Cu adatom on Cu(100), 1.5% biaxial tension | r2SCAN+rVV10 (remark: not checked against measurements) | hopping barrier along the easiest diffusion direction 0.658 eV | E_exch, barrier for swapping with a top-layer atom 0.759 eV
the reaction MoOI* → MoO* + I* on Mo(111) | rev-vdW-DF2 (remark: this method missed its lab check) | reaction barrier measured from the adsorbed reactant 0.54 eV
reaction RuCp2* → Ru(Cp)* + (Cp)* on Ru(0001) precovered with 1.3 (Cp) per nm², 1.59 nm² cell | harmonic transition-state theory on RPBE//rev-vdW-DF2 (remark: DFT didn't follow the whole path; may be too fast, as any rise to the separated fragments isn't counted) | decadic logarithm of the reactive sticking coefficient at 300 °C in the absence of blocking by the layer -24.5
amorphous InGaZnO4 bearing 6.9 OH groups per square nanometer, N atom (bonded to 2 C and Ti, and to Ga of the surface) of intact adsorbed Ti(NMe2)4, coverage 0.86 per nm² | PBEsol ΔSCF on r2SCAN+rVV10 geometries (remark: not checked against measurements; one small patch, and a learned potential made the glass; the surface is metastable, as it has a lower form) | N 1s CLS vs. N bonded to 2 C and Ti in gaseous tetrakis(dimethylamido)titanium(IV) 0.36 eV
amorphous HfO2 surface bearing 6.7 OH groups per nm², reaction C4H10O3P* + H2O → BuPO3H2 + OH* at a full inhibitor layer of butylphosphonic acid (bound by BuPO3H2 + OH* → PC4H10O3* + H2O; 3.3 per nm²), 1.19 nm² cell, gas at 10 Pa | transition-state theory on optB88-vdW//r2SCAN+rVV10 (remark: r2SCAN+rVV10 missed its lab check on layers' densities and losses; includes a rearrangement of the surface; one patch of a glass that a learned potential made; the loss may only thin the layer; the saddle may be that of another motion) | log10(net TOF / s⁻¹) at 150 °C, without competing reactions -17.2 | log10(net TOF / s⁻¹) at 250 °C, without competing reactions -12.1 | log10(net TOF / s⁻¹) at 350 °C, without competing reactions -8.7 | log10(net TOF / s⁻¹) at 450 °C, without competing reactions -6.2
gas-phase dissociation NiCl2(py)⁻ → NiCl(py) + Cl⁻, py: pyridine | ωB97M-V//ωB97X-D3(BJ) (remark: not checked against measurements; an electronic state is unsure) | E_diss at 0 K 1.68 eV
NH3-mediated Si–O bond scission in the SiO2 model cluster Si(OSiH3)F2-OSiH3 in water, 3 further explicit waters, etchant at 1 mol/L, associative path | r2SCAN-D4/SMD//B3LYP-D4 (remark: this method missed its lab check; the change with temperature is unreliable) | decadic logarithm of the Eyring–Polanyi rate per bond in s⁻¹ at 80 °C with etchant at 1 mol dm⁻³ 2.9
α-cristobalite SiO2(101) with 4.9 single silanols per nm², Mo atom (in C5MoO5; bonded to 5 C, and to O of the surface) of the adsorbed product of the step Mo(CO)6 → Mo(CO)5* + CO, coverage 0.61 per nm² | r2SCAN+rVV10 (remark: the product may have lower forms) | shortest Mo–C bond 1.96 Å | longest Mo–C bond length 2.07 Å | interatomic distance of the Mo-O bond (adsorbate to substrate) 2.33 Å | Δz above the uppermost heavy atom of the adsorbate-free surface 1.8 Å
Si(110) with one H on every top Si atom after H→F exchange of 7.2 per nm², reaction H(surface) + HF(g) → F(surface) + H2(g), 1.25 nm² cell | rev-vdW-DF2//r2SCAN+rVV10 (remark: r2SCAN+rVV10 missed its lab check on metals) | cumulative average reaction energy up to this coverage, starting from zero -0.94 eV | mean energy of reaction for raising the coverage from 4.8 per nm² to this value -0.87 eV
free pair of neutral potassium and nickel atoms, lowest electronic state found, relative to the separate atoms | scalar-relativistic MP2 (remark: not checked against measurements; less sure, as one determinant describes the pair poorly) | E_int at R = 1.6 Å 3.501 eV | E_int at R = 1.8 Å 1.625 eV
a-In–Ga–Zn–O with cation ratio In:Ga:Zn = 3:2:1, In atom (bonded to 4 O; to 5 O without the defect; 3.03 Å from the defect) at an O vacancy holding two H (charge +2; as one H on metal and a hydroxyl; the missing O was bonded to 2 In, 1 Ga and 1 Zn; nearest metals Ga at 1.9 Å, Zn at 2.4 Å, In at 2.7 Å, In at 3.0 Å and In at 3.7 Å) | DFT-r2SCAN (remark: such values missed their lab check, which had only other elements; a learned potential made the glass) | QCC C_Q for In-115 -195 MHz | asymmetry ηQ of the quadrupole coupling tensor 0.68
cubic indium oxide, Bi on the In site (Bi_In), in its lowest form at each charge | DFT-r2SCAN (remark: the supercell may bias an open shell's anisotropy; not checked against measurements) | lowest (most negative or least positive) strain derivative of the formation energy among defect orientations, (001) biaxial tension, charge state +1, Fermi level at the valence band maximum -74 meV/% | largest (most positive) strain derivative of the formation energy among defect orientations, (001) biaxial tension, charge state +1, Fermi level at the valence band maximum -70 meV/% | minimum ∂E_form/∂ε over orientations, uniaxial tension along [110] with lateral relaxation, charge state +1, Fermi level at Ev -29 meV/% | maximum strain derivative of the defect formation energy over orientations, uniaxial tension along [110], charge state +1, Fermi level at the VBM -18 meV/%
atomic B adsorbed on Al-terminated Al3Ta(110) | rev-vdW-DF2 (remark: this method missed its lab check) | formation energy referenced to gas-phase BH3 and H2 0.54 eV
N-for-O substitution in amorphous In-Ga oxide with 1 In to every 2 Ga, charge +1, as N bonded to an O, with O bonded to Ga at 1.99 Å, In at 2.17 Å, and N bonded to Ga at 1.96 Å, In at 2.14 Å, In at 2.23 Å | DFT-r2SCAN (remark: a learned potential made the glass) | O-N bond length 1.474 Å | maximum harmonic wavenumber ν̃_max of the defect atoms, host held fixed 886 cm-1 | net atomic charge of that O from Bader analysis -0.90 e | net atomic charge of that N from Bader analysis -0.84 e
pseudomorphic AlAs on GaAs(001), interface 1 | TASK (remark: not checked against measurements) | conduction band offset (CBM of AlAs less that of GaAs) 0.19 eV
Ir(111), with a quarter layer of O in fcc hollows (2×2), surface Ir atom (bonded to 9 Ir, and to C of the adsorbate; 1.2 Å below the adsorbate-free surface's top heavy atom) beside the adsorbed product of the step RuCp2 → Ru(C5H5)* + C5H5*, coverage 0.98 per nm² | r2SCAN+rVV10 (remark: the product may have lower forms) | smallest bond length d(Ir–Ir) 2.66 Å | maximum Ir–Ir bond length 2.76 Å | d(Ir–C_ads) 2.14 Å
bare W(110), reaction Ta(NtBu)(NMe2)3 → Ta(NtBu)(NMe2)2* + NMe2* (Ta(NtBu)(NMe2)3 = (tert-butylimido)tris(dimethylamido)tantalum), 1.13 nm² cell | optB88-vdW//r2SCAN+rVV10 (remark: r2SCAN+rVV10 missed its lab check on barriers) | activation barrier relative to the adsorbed state 0.29 eV | transition-state energy referenced to the reactants at infinite separation -3.71 eV
a-In–Ga–Zn–O with cation ratio In:Ga:Zn = 1:3:2, Zn atom (bonded to 4 O; to 5 O without the defect; 2.04 Å from the defect) at an O vacancy (charge 0; the missing O was bonded to 1 Ga and 3 Zn; nearest metals Zn at 1.4 Å, Ga at 1.6 Å, Zn at 2.0 Å, Zn at 2.0 Å and Ga at 3.1 Å) | HSE06 on r2SCAN geometries (remark: such values missed their lab check; a learned potential made the glass) | ⁶⁷Zn NQCC (C_Q) 24.9 MHz
a 4-atom Rh cluster on bare β-Si3N4(0001), lowest form found, unreacted with the surface | r2SCAN+rVV10 (remark: this method missed its lab check; the surface is metastable, as it has a lower form) | −E_form per atom of the adsorbed cluster, relative to isolated adatoms (positive = stable) 0.10 eV | excess energy per atom relative to the bulk metal 0.64 eV | per-atom atomisation energy of the adsorbed cluster into gas-phase atoms, leaving the clean slab 5.14 eV | splitting energy into 2-atom + 2-atom adsorbed clusters -0.11 eV
gas-phase dissociation LaCl3(NHMe2) → LaCl2(NHMe2) + Cl | PBE0-D3(BJ)//ωB97X-D3(BJ) (remark: not checked against measurements) | energy required to break the bond at T = 0 K 5.58 eV
the transition state in the aqueous cleavage of the Si-Si bond of SiH2(SiH3)-SiH3 (a cluster model of silicon) by HF with HCl, 3 further explicit waters, etchant at 1 mol/L, its parts already together, direct path with no adduct; at this point: Si-F forms, Si-Si breaks and 3 H transfers | ωB97M-V/SMD//B3LYP-D4 | WBI(Si–Si_leaving) 0.29 | IAO partial charge of the central Si 0.77 e | leaving-silicon IAO charge -0.06 e | forming-bond Si–F Wiberg index 0.48
wurtzite AlN (P63mc), interstitial Zn, neutral, 1e20 defects/cm³, averaged over directions | r2SCAN + T-matrix and Boltzmann transport (remark: this method missed its lab check) | lattice thermal conductivity κL at 300 K with the defect modeled as a massless force-constant perturbation 167 W/m-K
reaction Al(dmap)Cl* → AlCl* + dmap* on Al-terminated θ-CuAl2(001), dmap: 1-dimethylamino-2-propoxide | harmonic transition-state theory on optB88-vdW//rev-vdW-DF2 (remark: the same calculation in rev-vdW-DF2 missed its lab check on barriers; DFT didn't follow the whole path) | log10 of the forward rate constant in s⁻¹ at 200 °C 0.6 | log10 of the forward rate constant in s⁻¹ at 300 °C 2.7 | log10 of the forward rate constant in s⁻¹ at 400 °C 4.2 | lg(k_rev/s⁻¹) at 300 °C, site-normalised, unit coverages 6.8
hydrogenated amorphous silicon carbonitride (SiCN:H) with 21% H (modelled as Si46N32C26H28), one NH3 molecule, at one cell's bottleneck, in a ring of 9 Si, 3 C and 6 N atoms, centred 1.9 Å from the nearest atom of the undisturbed glass, closest contact H to H 1.66 Å, at the transition state | r2SCAN+rVV10 (remark: the glass is a bond-switching model; for the intact gas, which may also react with the glass) | 7th highest harmonic eigenfrequency of the guest with the glass immobilised 670 cm-1 | 8th highest harmonic eigenfrequency of the guest with the glass immobilised 420 cm-1 | 9th highest harmonic eigenfrequency of the guest with the glass immobilised 390 cm-1 | 10th highest harmonic eigenfrequency of the guest with the glass immobilised 280 cm-1 | 11th highest harmonic eigenfrequency of the guest with the glass immobilised 230 cm-1
Si-terminated PtSi(011) slab with one Zn atom substituted for Si in its uppermost atomic plane, axes b < a < c | r2SCAN+rVV10 on rescaled rev-vdW-DF2 geometries (remark: the same calculation in rev-vdW-DF2 missed its lab check on pure metals) | E_f(Zn_Si) with respect to solid Zn and Si -0.19 eV | solute segregation energy (zero at the corresponding site 5.1 Å deep, negative where this site is more stable) 0.02 eV
CdI2-type hafnium disulfide, Sb on the Hf site (Sb_Hf) | r2SCAN+rVV10 (remark: this charge state isn't settled) | Bader charge on Sb for defect charge state q = +1 1.76 e | Bader charge on Sb for defect charge state q = -1 1.38 e
anatase TiO2 with 1 Bi for Ti and 1 interstitial H in 8 formula units, lowest arrangement found, stress-free, space group P1, the ideal anatase cell's axes a ≤ b, single domain at 0 K and fixed strain | r2SCAN+rVV10 with PBEsol's Born charges and ε∞ (remark: this method missed its lab check; the cell is polar, so this may be a frozen ferroelectric's response) | secant permittivity along b between ±1 MV/cm 52.4 | field-induced polarization at 1 MV/cm along the b axis, for the stiffer field polarity 4.39 μC/cm² | stored energy density at 1 MV/cm along the b axis for the stiffer field polarity 2.14 J/cm³ | change in polarization on applying 1 MV/cm along the softer of the ±b directions 4.71 μC/cm² | stored energy density U under an electric field of 1 MV/cm in the more polarizable sense along b 2.32 J/cm³
reaction RhCl(PF3)2(g) + 1/2 H2O2(g) → Rh(s) + 2 PF3(g) + 1/2 O2(g) + HCl(g) | ωB97M(2) with measured sublimation enthalpies (remark: the same calculation in ωB97M-V missed its lab check) | heat of reaction at 298 K (ΔH) 0.44 eV
bond scission in adsorbed AlH(N(CH3)2) giving the adsorbates Al(N(CH3)2) and H on RhAl(110) with mixed Al/Rh termination | rev-vdW-DF2 | stretched Al-H bond length in the TS geometry (bond breaking) 2.52 Å | TS imaginary mode frequency with a frozen slab (absolute value) 319 cm-1 | net charge on the adsorbate at the saddle point (Bader partitioning) 0.90 e | zero-point energy correction to the forward activation energy -0.04 eV
TS of the ligand exchange MoI4(g) + Si2H6(g) → MoHI3(g) + SiH3SiH2I(g), triplet path | ωB97X-V | forming Si–I bond length 2.90 Å | Mayer bond order of the forming Si-I bond 0.45
hydroxylated monoclinic ZrO2(-111), with 4.5 bridging OH per nm², after replacing 0.8 OH per nm² by F, 1.33 nm² cell | r2SCAN+rVV10 | E_VBM − E_vac for the upper half of the slab -6.78 eV | LUMO level of the upper half of the slab relative to vacuum -2.44 eV
4H-SiC(000-1) with bilayer steps and an adsorbed H layer, reaction H* + H* → H2(g) (recombinative desorption) at an atom of a step's edge and a top atom bonded to it (Si-H and C-H), 2.62 nm² cell | r2SCAN+rVV10 (remark: this method missed its lab check on barriers) | energy barrier 3.41 eV | ΔE‡_rev (adsorbed products) 0.55 eV